DFT results

wurtzite ZnO doped with Mg (50% of all cation sites), with the dopants filling adjacent c-planes in sequence (σ = 0, Zn24Mg24O48 cell, uniform +P → layered hexagonal → −P switching) was studied in HSE06 on r2SCAN+rVV10 geometries (remark: not checked against measurements), where its switching barrier equals 46.4 meV per formula unit.